Simulation summary

* MoSeTe, two-dimensional crystal, two layers, turned 180°, Te over a hollow: DFT-LDA interlayer binding energy of the bilayer 0.202 J/m²
* aluminum monoxycarbide (Al2CO) (R3m): HSE06 hybrid DFT calculated E_gap 0.31 eV
* CaLa (P4/mmm), 1 + 1 superlattice: DFT (PBE) near-Fermi-level density of states (DOS, window half-width ≈ 0.4 eV) 1.708 states/eV per atom
* CsAuO (Cmcm): DFT (PBEsol) electron effective mass 1.03 m_e
* NaAgCl2 (P4/mmm), 1 + 1 superlattice: r2SCAN+D3(BJ) volume 21.0 Å^3/atom
* CrMo (Cmmm), 1 + 1 superlattice: DFT-LDA volume 13.2 Å^3/atom
* HfZrCN (C2/m), 1 + 1 superlattice: PET-MAD-S 1.6 (machine-learned potential) volume 12.4 Å^3/atom
* rock-salt calcium telluride: PBE+rVV10L directional harmonic mean hole mass ⟨1/m_h*⟩⁻¹ 0.317 m_e
* calcium diantimonide (CaSb2) (Cmcm): r2SCAN meta-GGA near-Fermi-level density of states (DOS, window half-width ≈ 0.4 eV) 0.259 states/eV per atom
* Ta2SnPbS4 (P-3m1), 1 + 1 superlattice: PET-MAD-S 1.6 (machine-learned potential) volume 21.6 Å^3/atom
* Hf2Ti2CN (P2), 2 + 2 superlattice: AM05 formation energy per atom -1.06 eV atom⁻¹
* anatase (titania): DFT (PBEsol) total (electronic + ionic) dielectric constant 48.6; vs expt.: static permittivity = 31 (anatase)
* MgCdSi2As2P2 (C2), 1 + 1 superlattice: DFT-LDA (remark: doubtful: it includes the strain energy of another functional's geometry) formation energy per atom -0.25 eV atom⁻¹
* TaTiRu2Rh2Co2 (Pmmm), 1 + 1 superlattice: DFT-LDA near-Fermi-level density of states (DOS, window half-width ≈ 0.4 eV) 1.051 states/eV per atom
* CsRbSnCl6 (R-3m), 2 + 2 superlattice: DFT (PBEsol) formation energy per atom -1.58 eV atom⁻¹
* Zr2CN (C2/m): r2SCAN+rVV10 (remark: doubtful: it includes the strain energy of another functional's geometry) formation energy per atom -1.61 eV atom⁻¹